MgTiO3 (magnesium titanium oxide), neutral V_O defect in a sheet, 30-atom supercell / r²SCAN+D3(BJ)-ATM / calculated widest band gap in the vicinity of the Fermi level: 3.531 eV / calculated electronic gap between occupied and empty levels: 0.089 eV
GeSi5N8 (space group Pm), S substituting for N (site 6 of 8), 1 in 16 / WC / calculated widest band gap in the vicinity of the Fermi level: 2.332 eV / calculated electronic gap between occupied and empty levels: 0.000 eV
alpha-quartz SiO2 (space group P3221), H substituting for O, 1 in 18 / HSE06@PBE / calculated widest band gap in the vicinity of the Fermi level: 3.499 eV / calculated electronic gap between occupied and empty levels: 2.841 eV / cell spin magnetic moment: 1 μB / maximum local spin moment: 0.285 μB [measured: undoped SiO2 (quartz, P3121): band gap = 9.0 eV (approximate)]
PbZnS2 (lead zinc sulfide) (space group R3m), As_S defect (3-fold site), 1 in every 14 substituted / optB88-vdW / calculated widest band gap in the vicinity of the Fermi level: 0.409 eV / calculated electronic gap between occupied and empty levels: 0.000 eV
MgInAlO4 (magnesium indium aluminum oxide) (space group R3m), neutral V_O defect (next to 3 In and 1 Mg), 28-atom supercell / HSE06@PBE / calculated widest band gap in the vicinity of the Fermi level: 2.276 eV / calculated electronic gap between occupied and empty levels: 2.276 eV
Mg3Zn3S5Se (space group P3m1) / DFT (PBEsol) / calculated widest band gap in the vicinity of the Fermi level: 1.812 eV / calculated electronic gap between occupied and empty levels: 1.812 eV
In5GaN6 (indium gallium nitride) (space group P3m1) / hybrid DFT (HSE06) / calculated widest band gap in the vicinity of the Fermi level: 0.865 eV / calculated electronic gap between occupied and empty levels: 0.865 eV
WO3 (space group P-421m), F substituting for O (next to 1 W), 1 in 24 / r²SCAN+rVV10 / calculated widest band gap in the vicinity of the Fermi level: 1.216 eV / calculated electronic gap between occupied and empty levels: 0.000 eV [measured: WO3 (P21/c): band gap = 2.7 eV (n-type)]